Simulation summary

Calculations on neutral Ga on the Al site (site 1 of 3) in AlGaO3 [Cm] (30-atom host supercell, chemical potentials taken from the elemental phases) with r2SCAN+D4 yield a defect formation energy of 3.29 eV.

Calculations on Zn substituting for Al (site 5 of 7) in Al7As6Sb [Cm] (1 in 21) with r2SCAN yield a lattice constant a of 13.52 Å, a lattice constant b of 4.012 Å, a lattice constant c of 12.29 Å, a mean distance from the doped site to its 4 nearest neighbours of 2.466 Å and a change in volume per atom of -0.226 %.